Calculated properties

non-crystalline In–Ga–Zn oxide with [In]:[Ga]:[Zn] = 10:1:1, In atom (bonded to 6 O and 1 H; to 6 O without the defect; 2.11 Å from the defect) at interstitial H (charge -1; as H on metal; nearest metals Zn at 1.8 Å, In at 2.0 Å, In at 2.1 Å, Zn at 3.2 Å and In at 3.3 Å) by DFT (r2SCAN) (remark: not checked against measurements; a learned potential made the glass; usually not the lowest form at this charge; without the cell's charged background, about 0.2 eV higher per unit of positive charge; with the core hole its sign may differ) → In 1s binding energy shift in the initial-state approximation, relative to the In mean in the pristine film 0.09 eV, In 1s binding energy shift in the initial-state approximation, relative to the same atom without the defect -0.01 eV
low-density amorphous InGaZnO₄ (5.53 g/cm³), In atom (bonded to 5 O; to 6 O without the defect; 2.42 Å from the defect) at an O vacancy (charge +2; the missing O was bonded to 3 In and 1 Ga; nearest metals Ga at 2.1 Å, In at 2.4 Å, In at 2.4 Å, In at 2.6 Å and In at 3.1 Å) by DFT (r2SCAN) (remark: not checked against measurements; a learned potential made the glass; without the cell's charged background, about 0.2 eV higher per unit of positive charge; with the core hole its sign may differ) → In 1s binding energy shift in the initial-state approximation, relative to the In mean in the pristine film 0.49 eV, In 1s binding energy shift in the initial-state approximation, relative to the same atom without the defect 0.57 eV
amorphous In-Ga-Zn oxide (In:Ga:Zn = 2:1:2), In atom (bonded to 7 O; 3.54 Å from the defect) at interstitial H (charge -1; as H on metal; nearest metals Ga at 1.7 Å, In at 1.9 Å, In at 3.0 Å, Ga at 3.0 Å and In at 3.2 Å) by DFT (r2SCAN) (remark: not checked against measurements; a learned potential made the glass; usually not the lowest form at this charge; without the cell's charged background, about 0.2 eV higher per unit of positive charge; with the core hole its sign may differ) → In 1s binding energy shift in the initial-state approximation, relative to the In mean in the pristine film 0.06 eV, In 1s binding energy shift in the initial-state approximation, relative to the same atom without the defect 0.08 eV
non-crystalline In–Ga–Zn oxide with [In]:[Ga]:[Zn] = 3:1:1, In atom (bonded to 5 O; 2.68 Å from the defect) at an O vacancy holding two H (charge +2; as one H on metal and a hydroxyl; the missing O was bonded to 2 In and 2 Zn; nearest metals In at 2.0 Å, Zn at 2.2 Å, In at 2.4 Å, Zn at 2.7 Å and Zn at 3.1 Å) by DFT (r2SCAN) (remark: not checked against measurements; a learned potential made the glass; without the cell's charged background, about 0.2 eV higher per unit of positive charge; with the core hole its sign may differ) → In 1s binding energy shift in the initial-state approximation, relative to the In mean in the pristine film 0.19 eV, In 1s binding energy shift in the initial-state approximation, relative to the same atom without the defect 0.35 eV
amorphous In2O3, In atom (with a share of the trapped electrons; neighbours O at 2.15, 2.17, 2.51 and 2.52 Å; nearest metal In at 3.09 Å; 1.71 Å from the defect) at an O vacancy (charge 0; the missing O was bonded to 3 In; nearest metals In at 1.7 Å, In at 2.1 Å, In at 2.3 Å, In at 3.3 Å and In at 4.0 Å) by DFT (r2SCAN) (remark: not checked against measurements; a learned potential made the glass; the structure isn't a minimum in HSE06; it may ionize in a larger cell; with the core hole its sign may differ) → In 1s binding energy shift in the initial-state approximation, relative to the In mean in the pristine film 0.43 eV, In 1s binding energy shift in the initial-state approximation, relative to the same atom without the defect 0.23 eV
amorphous In-Ga-Zn oxide (In:Ga:Zn = 3:1:2), In atom (bonded to 5 O; to 6 O without the defect; 2.45 Å from the defect) at an O vacancy (charge +2; the missing O was bonded to 3 In and 1 Ga; nearest metals Ga at 2.2 Å, In at 2.3 Å, In at 2.4 Å, In at 2.5 Å and Zn at 3.2 Å) by DFT (r2SCAN) (remark: not checked against measurements; a learned potential made the glass; without the cell's charged background, about 0.2 eV higher per unit of positive charge; with the core hole its sign may differ) → In 1s binding energy shift in the initial-state approximation, relative to the In mean in the pristine film -0.01 eV, In 1s binding energy shift in the initial-state approximation, relative to the same atom without the defect 0.42 eV
non-crystalline In–Ga–Zn oxide with [In]:[Ga]:[Zn] = 2:1:1, In atom (bonded to 5 O; 3.13 Å from the defect) at an O vacancy (charge 0; the missing O was bonded to 3 In; nearest metals In at 1.7 Å, In at 1.9 Å, In at 2.3 Å, In at 3.1 Å and Ga at 3.3 Å) by DFT (r2SCAN) (remark: not checked against measurements; a learned potential made the glass; with the core hole its sign may differ) → In 1s binding energy shift in the initial-state approximation, relative to the In mean in the pristine film 0.05 eV, In 1s binding energy shift in the initial-state approximation, relative to the same atom without the defect 0.02 eV
amorphous ternary oxide containing indium and gallium in a mole ratio of 3 to 1, In atom (bonded to 6 O; 2.55 Å from the defect) at an O vacancy (charge +2; the missing O was bonded to 2 In and 1 Ga; nearest metals In at 2.4 Å, In at 2.5 Å, Ga at 3.0 Å, In at 3.2 Å and Ga at 3.4 Å) by DFT (r2SCAN) (remark: not checked against measurements; a learned potential made the glass; without the cell's charged background, about 0.2 eV higher per unit of positive charge; with the core hole its sign may differ) → In 1s binding energy shift in the initial-state approximation, relative to the In mean in the pristine film 0.49 eV, In 1s binding energy shift in the initial-state approximation, relative to the same atom without the defect 0.41 eV